Simulation summary

At the r2SCAN-D4/SMD//B3LYP-D4 level, the wet-etch step in which H3PO4 in water breaks the Si-O bond of the SiO2 cluster model SiF3-OSiH3 (explicit solvation by 3 further H2O, 1 mol dm⁻³ etchant, associative mechanism as an alternative to the lowest route found) (remark: this method missed its lab check; rough, as a constrained structure stands in for a saddle) shows a Gibbs energy barrier at 25 °C (largest rise from the reactants or any minimum reached first) of 45.4 kJ/mol. According to DLPNO-CCSD(T)/CBS//B3LYP-D4 plus ωB97M-V/SMD solvation, aqueous Si-N bond scission in SiF3-NH2 (a cluster representing silicon nitride) by HF in the presence of H3O⁺ (3 further explicit waters, etchant at 1 mol/L, its parts already together, a second alternative to the lowest path found, associative path) (remark: this method missed its lab check; rough, as a constrained structure stands in for a saddle; ωB97M-V's Si-N barriers are far below those from measured etch rates) has a Gibbs energy barrier at 25 °C (largest rise from the reactants or any minimum reached first) of 72.6 kJ/mol. At the DLPNO-CCSD(T)/CBS//B3LYP-D4 plus ωB97M-V/SMD solvation level, the wet-etch step in which HF in water breaks the Si-N bond of the SiCN cluster model Si(OH)3-NHCH3 (plus 3 explicit H2O, etchant conc. 1 M, proceeding associatively) (remark: this method missed its lab check; ωB97M-V's Si-N barriers are far below those from measured etch rates) shows a Gibbs energy barrier at 25 °C (largest rise from the reactants or any minimum reached first) of 21.0 kJ/mol and a log10 of the Eyring rate per bond in s⁻¹ (25 °C, 1 mol/L of etchant) of 9.1. According to LC-ωPBE-D3(BJ)/SMD//B3LYP-D4, the aqueous oxidation of the Si-Si bond of Si(SiH3)(CH3)(OH)-SiH3 (a cluster model of silicon with carbon) by H2O2 (3 further explicit waters, etchant at 1 mol/L, multistep oxidation) (remark: this method missed its lab check) has a Gibbs energy barrier at 25 °C (largest rise from the reactants or any minimum reached first) of 142.1 kJ/mol and a log10 of the Eyring rate per bond in s⁻¹ (25 °C, 1 mol/L of etchant) of -12.1. At the LC-ωPBE-D3(BJ)/SMD//B3LYP-D4 level, the breaking of the Si-Ge bond in a cluster model of SiGe, SiH(GeH3)2-GeH3, on reaction with F⁻ in the aqueous phase (explicit solvation by 3 further H2O, 1 mol dm⁻³ etchant, associative mechanism as an alternative to the lowest route found) (remark: this method missed its lab check; rough, as a constrained structure stands in for a saddle; ωB97M-V's barriers for Ge and SiGe are far above those from measured etch rates) shows a Gibbs energy barrier at 25 °C (largest rise from the reactants or any minimum reached first) of 117.9 kJ/mol. At the LC-ωPBE-D3(BJ)/SMD//B3LYP-D4 level, F⁻-induced Si–Si bond scission in the silicon model cluster SiH2F–SiH3 in water (plus 3 explicit H2O, etchant conc. 1 M, proceeding associatively) (remark: this method missed its lab check; rough, as its top isn't a saddle) shows a Gibbs energy barrier at 25 °C (largest rise from the reactants or any minimum reached first) of 89.3 kJ/mol and a log10 of the Eyring rate per bond in s⁻¹ (25 °C, 1 mol/L of etchant) of -2.9. According to LC-ωPBE-D3(BJ)/SMD//B3LYP-D4, the aqueous cleavage of the Sn-O bond of Sn(OH)3-OZn(OH)(H2O)2 (a cluster model of an oxide of In, Ga, Zn or Sn, such as IGZO or ITO) by HF2⁻ (3 addl. explicit H2O, 1 M etchant, alt. path (not lowest found), ligand association at the metal first) (remark: this method missed its lab check; the metal has fewer neighbors than in many solids, so may react far more easily than its film; the metal may hold too few waters; ωB97M-V's barriers on metals are below measured ones; forms with a further bridge, which can be much lower, were left out) has a Gibbs energy barrier at 25 °C (largest rise from the reactants or any minimum reached first) of 68.7 kJ/mol. According to PBE0-D3(BJ)/SMD//B3LYP-D4, H3PO4 attack on SiH2(OSiH3)–OSiH3 (molecular model of hydridosilsesquioxane) in water with cleavage of the Si–O bond (plus 3 explicit H2O, etchant conc. 1 M, proceeding associatively) (remark: this method missed its lab check) has a Gibbs energy barrier at 25 °C (largest rise from the reactants or any minimum reached first) of 64.1 kJ/mol and a log10 of the Eyring rate per bond in s⁻¹ (25 °C, 1 mol/L of etchant) of 1.6. At the ωB97M-V/SMD//B3LYP-D4 level, aqueous acid attack by H3O⁺ on cluster-modeled V2O5 (VO(OH)2-OVO(OH)2) with hydrolytic V-O bond rupture (3 more waters included explicitly, 1 mol dm⁻³ etchant, proceeds by hydrolysis) (remark: this method missed its lab check; probably too high, as the hydronium must stay beside the bond; the metal has fewer neighbors than in many solids, so may react far more easily than its film; the metal may hold too few waters; ωB97M-V's barriers on metals are below measured ones; forms with a further bridge, which can be much lower, were left out) shows a Gibbs energy barrier at 25 °C (largest rise from the reactants or any minimum reached first) of 71.6 kJ/mol and a log10 of the Eyring rate per bond in s⁻¹ (25 °C, 1 mol/L of etchant) of 0.3. At the PBE0-D3(BJ)/SMD//B3LYP-D4 level, the aqueous cleavage of the Ge-N bond of Ge(OH)3-NHGeH3 (a cluster model of germanium oxynitride) by acid hydrolysis with H3O⁺ (3 further explicit waters, etchant at 1 mol/L, associative path) (remark: this method missed its lab check) shows a Gibbs energy barrier at 25 °C (largest rise from the reactants or any minimum reached first) of 43.5 kJ/mol and a log10 of the Eyring rate per bond in s⁻¹ (25 °C, 1 mol/L of etchant) of 5.2. According to DLPNO-CCSD(T)/CBS//B3LYP-D4 plus ωB97M-V/SMD solvation, SiH2F-H oxidation at the Si-H bond (oxidant: H2O2, solvent: water) (3 additional explicit water molecules, 1 M etchant, stepwise oxidation) (remark: this method missed its lab check) has a Gibbs energy barrier at 25 °C (largest rise from the reactants or any minimum reached first) of 106.2 kJ/mol and a log10 of the Eyring rate per bond in s⁻¹ (25 °C, 1 mol/L of etchant) of -5.8. At the PBE0-D3(BJ)/SMD//B3LYP-D4 level, the aqueous cleavage of the Si-Ge bond of Si(OSiH3)(GeH3)2-GeH3 (a cluster model of SiGe under its native oxide) by F⁻ (3 further explicit waters, etchant at 1 mol/L, associative path) (remark: this method missed its lab check; ωB97M-V's barriers for Ge and SiGe are far above those from measured etch rates) shows a Gibbs energy barrier at 25 °C (largest rise from the reactants or any minimum reached first) of 73.9 kJ/mol and a log10 of the Eyring rate per bond in s⁻¹ (25 °C, 1 mol/L of etchant) of -0.2.